Computed values

## SrAg2P4O12 [P4/nbm], Ag 3d core level, reference: silver, in space group 225
r2SCAN results
binding energy with respect to the top of the valence band: 367.10 eV
binding energy shift ΔEB: -1.20 eV
initial-state shift: -3.54 eV
final-state screening contribution to the chemical shift: 2.34 eV

## orthorhombic ZnGeN2 [Pna21, No. 33], N 1s XPS peak, reference: TiN, in space group 225
r2SCAN results
binding energy with respect to the top of the valence band: 395.90 eV
binding energy shift ΔEB: -1.27 eV
initial-state shift: -2.16 eV
final-state screening contribution to the chemical shift: 0.89 eV

## Ba3MgRuIrO9 [P-3m1, No. 164], Mg 2p XPS peak, reference: magnesium, in space group 194
r2SCAN results
binding energy with respect to the top of the valence band: 49.09 eV
binding energy shift ΔEB: -0.41 eV
initial-state shift: -2.05 eV
final-state screening contribution to the chemical shift: 1.64 eV

## TlI-type SnS, S 2p XPS peak, reference: 2H-TaS2, in space group 194
r2SCAN results
binding energy with respect to the top of the valence band: 161.28 eV
binding energy shift ΔEB: 0.47 eV
initial-state shift: 0.50 eV
final-state screening contribution to the chemical shift: -0.03 eV

## chalcopyrite AgGaS2, Ag 3d5/2 XPS peak
HSE06 results
binding energy with respect to the top of the valence band: 364.81 eV

## ordered Hf0.875Zr0.125O2 [I-4m2, No. 119], Hf 4f XPS peak, reference: hafnium, in space group 194
r2SCAN results
binding energy with respect to the top of the valence band: 14.16 eV
binding energy shift ΔEB: -0.04 eV
initial-state shift: -1.93 eV
final-state screening contribution to the chemical shift: 1.89 eV

## verbeekite (PdSe2), Pd 3d XPS peak, reference: palladium, in space group 225
r2SCAN results
binding energy with respect to the top of the valence band: 336.36 eV
binding energy shift ΔEB: 1.28 eV
initial-state shift: 0.48 eV
final-state screening contribution to the chemical shift: 0.80 eV

## InSb, Sb 3d XPS peak, reference: antimony, in space group 166
r2SCAN results
binding energy with respect to the top of the valence band: 527.48 eV
binding energy shift ΔEB: -0.72 eV
initial-state shift: -1.01 eV
final-state screening contribution to the chemical shift: 0.29 eV

## Ag3AsS4 [Pmn21, No. 31], S 2p3/2 XPS peak
HSE06 results
binding energy with respect to the top of the valence band: 160.90 eV

## Zn4Se3S [R3m], Zn 2p3/2 core level
HSE06 results
binding energy with respect to the top of the valence band: 1018.27 eV

## ZnGa2O4 spinel, Ga 2p XPS peak, reference: gallium, in space group 64
r2SCAN results
binding energy with respect to the top of the valence band: 1115.10 eV
binding energy shift ΔEB: -1.30 eV
initial-state shift: -3.47 eV
final-state screening contribution to the chemical shift: 2.18 eV

## NiSb2O6 [P42/mnm, No. 136], Ni 2p3/2 XPS peak
r2SCAN+U results
binding energy with respect to the top of the valence band: 856.18 eV

## AlTaO4 [C2/m, No. 12], O 1s XPS peak, reference: IrO2, in space group 136
r2SCAN results
binding energy with respect to the top of the valence band: 528.26 eV
binding energy shift ΔEB: -1.74 eV
initial-state shift: -3.75 eV
final-state screening contribution to the chemical shift: 2.01 eV

## CuAu-ordered CuInS2, Cu 2p XPS peak, reference: copper, in space group 225
r2SCAN results
binding energy with respect to the top of the valence band: 932.19 eV
binding energy shift ΔEB: -0.51 eV
initial-state shift: -1.49 eV
final-state screening contribution to the chemical shift: 0.98 eV

## ordered Cd0.2Zn0.8Te0.8Se0.2 [Imm2, No. 44], Cd 3d XPS peak, reference: cadmium, in space group 194
r2SCAN results
binding energy with respect to the top of the valence band: 404.77 eV
binding energy shift ΔEB: -0.43 eV
initial-state shift: -1.30 eV
final-state screening contribution to the chemical shift: 0.87 eV

## MgCd2Se2S [Cmc21, No. 36], Se 3d XPS peak, reference: 2H-NbSe2, in space group 194
r2SCAN results
binding energy with respect to the top of the valence band: 52.82 eV
binding energy shift ΔEB: -0.28 eV
initial-state shift: -1.13 eV
final-state screening contribution to the chemical shift: 0.85 eV

## Mg2V2O7 [P-1], V 2p3/2 core level
HSE06 results
binding energy with respect to the top of the valence band: 514.22 eV

## B [Pnnm], B 1s core level, reference: ZrB2, in space group 191
r2SCAN results
binding energy with respect to the top of the valence band: 187.43 eV
binding energy shift ΔEB: -0.47 eV
initial-state shift: -0.97 eV
final-state screening contribution to the chemical shift: 0.50 eV

## SrSnO3 [Imma, No. 74], Sn 3d5/2 XPS peak
HSE06 results
binding energy with respect to the top of the valence band: 480.83 eV

## monoclinic NiWO4, O 1s XPS peak
HSE06 results
binding energy with respect to the top of the valence band: 527.01 eV

## ordered Mg0.125Zn0.875Se [F-43m, No. 216], Zn 2p XPS peak, reference: zinc, in space group 194
r2SCAN results
binding energy with respect to the top of the valence band: 1021.12 eV
binding energy shift ΔEB: -0.68 eV
initial-state shift: -1.85 eV
final-state screening contribution to the chemical shift: 1.17 eV

## hexagonal Ge2Sb2Te5 [P-3m1], Ge 3d core level, reference: germanium, in space group 227
r2SCAN results
binding energy with respect to the top of the valence band: 29.84 eV
binding energy shift ΔEB: 0.48 eV
initial-state shift: 0.60 eV
final-state screening contribution to the chemical shift: -0.12 eV